Calculated properties

Q: What does DFT-HSE06 give for tetragonal NbMoO4 (I-4m2) (remark: doubtful: it includes the strain energy of another functional's geometry)?
A: The formation enthalpy is -2.1 eV per atom.

Q: What does HISS give for a sheet of CuI?
A: The valence band maximum below the vacuum level is 5.9 eV.

Q: What does DFT-PBEsol give for monoclinic MgPt2Si2 (C2/m)?
A: The density of electronic states g(E) within roughly 0.4 eV on either side of the Fermi level is 0.280 states/eV per atom.

Q: What does DFT-HSE06 give for N substituting for O in Ca4Bi2O (I4/mmm) (1 in 5) (remark: doubtful: it includes the strain energy of another functional's geometry)?
A: The substitution energy is 4.6 eV.

Q: What does DFT-PBEsol give for Yb2Pd3Ir (R-3m) (remark: doubtful: two programs disagree under PBEsol)?
A: The formation enthalpy is -0.6 eV per atom.

Task: estimate the DFT-r2SCAN result for orthorhombic PbCdSn2Te4 (Pmmm).
Answer: bulk modulus K 46 GPa

Q: What does DFT-PBEsol give for orthorhombic Ca2In (010) (Pnma) (10.6 Å film)?
A: The surface energy σ is 0.7 J m⁻².

Task: estimate the HISS result for a neutral Na antisite on the Al site in monoclinic NaAlSe2 (C2/m) (48-atom cell).
Answer: computed widest band gap in the vicinity of the Fermi level 3.115 eV and computed highest occupied to lowest unoccupied eigenvalue gap 3.115 eV